| Compound | Symmetry | Case | Theory | Calculated bandgap [eV] | experimental value |
|---|---|---|---|---|---|
| Ca1 O6 Pb1 Zr2 | P4/mmm, no. 123 | - | PBEsol | 3.13 | - |
| Al1 N4 Y3 | P-43m, no. 215 | - | PBE0 | 2.42 | - |
| C2 In2 Ti3 Zr3 | P-4m2, no. 115 | +2.25% (001) biaxial strain, out-of-plane dimension fixed | PBE | 0.00 | - |
| Pb3 Sn1 Te4 | P4/mmm, no. 123 | under biaxial strain of -2.4% in the (001) plane | PBE | 0.27 | - |
| PbZrO3 | Pm-3m | - | HSE06@PBE | 3.49 | - |
| Ge1 O8 Si1 Sn2 | Cmm2, no. 35 | under biaxial strain of -3.6% in the (010) plane | mBJ | 3.83 | - |
| L10 NiCu | P4/mmm | - | rSCAN | 0.00 | - |
| LiNbO2 | P63/mmc | +3% biaxial strain in the (0001) plane | PBE | 1.46 | - |
| Al1 Ga1 Se2 Te1 | R3m, no. 160 | with the lattice vectors of SbGaSe2Te | PBE+D3 | 0.00 | - |
| Al1 N1 | - | under biaxial strain of -4.5% in the (11-20) plane | PBE+D3(BJ) | 4.45 | unstrained Al1 N1 (wurtzite, P63mc): band gap = 6.02 eV (298 K) |
| B1 Ga1 P2 | R3m, no. 160 | under uniaxial strain of +1% in the [0001] direction | GW (G0W0@PBE) | 1.02 | - |
| As1 Cd4 Cl2 P1 | P1, no. 1 | - | PBE+D3(BJ) | 0.37 | - |
| Al3 As5 Ga1 In1 | R3m, no. 160 | under biaxial strain of +1.5% in the (0001) plane | PBE | 0.26 | - |
| Mo1 Se1 Te1 | P63mc, no. 186 | under biaxial strain of -1.6% in the (0001) plane | GW (G0W0@PBE) | 0.91 | - |
| ordered Mg0.125Zn0.875O | Pm, no. 6 | - | HSE06 | 2.65 | - |
| N6 Nb2 Ta3 V1 | P3, no. 143 | - | r²SCAN+SOC | 0.00 | - |